{"compound": "CdNaPSe4", "space_group": "I-4", "method": "r²SCAN+rVV10", "mean Bader charge (Na) [e]": 0.85, "mean Bader charge (Cd) [e]": 0.81, "mean Bader charge (P) [e]": 0.57, "mean Bader charge (Se) [e]": -0.56}
{"compound": "Co9FeV2", "space_group": "P4/mmm", "method": "r2SCAN meta-GGA", "mean Bader charge (V) [e]": 1.08, "mean Bader charge (Fe) [e]": 0.32, "mean Bader charge (Co) [e]": -0.28}